Computed values

crystal; case; theory; remark; hafnium partial atomic charge (IAO scheme, ground state) [e]
bilayer of a-HfO2 on top of a-InGaZnO4; "Hf atom (bonded to 6 O at 2.00 to 2.37 Å; 2.3 Å from the defect's centre; 3.6 Å into the amorphous HfO2 from the interface) at an O vacancy with added 2 H (charge +4; 5.3 Å into the amorphous HfO2 from the interface) in a stack"; hybrid DFT (HSE06); "one small model of the interface; includes a wider rearrangement of the stack; the passivant doesn't stay bonded at the defect"; 1.58